Ni$_2$CuTe$_4$S$_2$ (space group #8); r2SCAN+rVV10 (remark: doubtful: it includes the strain energy of another functional's geometry); alloy formation enthalpy from the C2/m parent compounds Ni$_2$CuTe$_6$ and Ni$_2$CuS$_6$: 28.70 meV/atom
Ni$_2$CuTeS$_5$ (space group #8); r2SCAN+D3(BJ) (remark: doubtful: the cell and its end members may not have kept one structure); alloy formation enthalpy from the C2/m parent compounds Ni$_2$CuTe$_6$ and Ni$_2$CuS$_6$: 49.27 meV/atom
Ni$_2$CuTe$_2$S$_4$ (space group #8); MACE-MPA-0 (machine-learned potential) (remark: doubtful: it includes the strain energy of another functional's geometry); alloy formation enthalpy from the C2/m parent compounds Ni$_2$CuTe$_6$ and Ni$_2$CuS$_6$: 37.04 meV/atom